* Ga₃Mn₂ (space group #83): PBEsol+DMFT at 600 K with a fixed double counting share of the density of states projected onto magnetic ions at the poorer gap edge in dynamical mean-field theory (0 if there is no gap or a wide band sets it) 0.00 %
* CuLiO (space group #139): HSE06 theoretical band gap E_g 2.30 eV
* Fe2B2O5 (space group P-1): r2SCAN+U cell volume per atom 10.1 Å³ per atom
* In₂Ti₅Sb (space group #139): r2SCAN+rVV10 bulk modulus B 120 GPa